Simulation summary

Cs2HgMnCl6 [I4/mmm]; HSE06; calculated least direct gap 2.06 eV; density 4.09 g/cm³; energy above competing phases 33 meV/atom
germanium nitride (Ge3N4) [Imma]; r²SCAN; density 6.52 g/cm³; energy above competing phases 147 meV/atom; cohesive energy 4.42 eV/atom; vs measured: Ge3N4 (rhombohedral, R-3): density = 5.25 g/cm³ (pycnometry)
CdZnGe2As2P2 [C2]; r2SCAN+rVV10; net magnetic moment 0.00 μB/atom
Ba2SnMo2N4 [I4/mmm]; r²SCAN; density 6.42 g/cm³; energy above competing phases 238 meV/atom; cohesive energy 4.78 eV/atom; states at Fermi level 0.37 per eV per atom